We ran GW (G0W0 from PBE) on LiBr (lithium bromide) (P6₃/mmc) (under biaxial strain of -3% in the (101̄0) plane, other dimensions fixed) and found that its theoretical minimum direct band gap is 7.245 eV. In experiments on unstrained LiBr (NaCl structure, Fm-3m), the band gap is 7.95 eV.

When YScAl₂N₄ (yttrium scandium aluminum nitride) (Fmmm) is calculated with DFT-PBEsol, the crystallographic density Dx is 4.738 g cm⁻³, the ⟨dNN⟩ is 2.111 Å, the cell parameter a is 6.281 Å, the unit-cell parameter b is 8.697 Å and the c lattice constant is 12.52 Å.

We ran DFT-PBEsol on Nb (niobium) (Fm3̄m) and found that its ⟨dNN⟩ is 2.947 Å, its cell parameter a is 4.167 Å and its average nearest-neighbor distance at the 12-coordinate Nb site is 2.947 Å.

When Ge₃Si (Cm) (-1.5% (001) biaxial strain) is calculated with PBE+rVV10L, the theoretical minimum direct band gap is 0.350 eV.